First-principles data

## dimerized (100) surface of Si0.5Ge0.5 with (2×1) periodicity and one hydrogen atom adsorbed on each dimer atom, Cl atom (bonded to Ta; Cl-Ta 2.26 Å) of intact adsorbed TaCl5, surface coverage 0.82 nm⁻²
HSE06 ΔSCF on r2SCAN+rVV10 geometries results
remark: its lab check passed, but had no case like this; one random arrangement of the alloy
Cl 2p3/2 core-level binding energy (CLBE, from the surface's pre-adsorption vacuum level, aligned to one measured peak): 204.43 eV

## unsaturated bond on a Ge atom bonded to three other Ge atoms, close to the interface of GeO2 on Ge(001), 0.9 Å into the Ge from interface 1, total charge 0, reaction: Ge-Cl + H2O → Ge-OH + HCl
hybrid DFT (HSE06) results
remark: one path at one site in one model; not checked against measurements
ΔE‡ (forward): 0.93 eV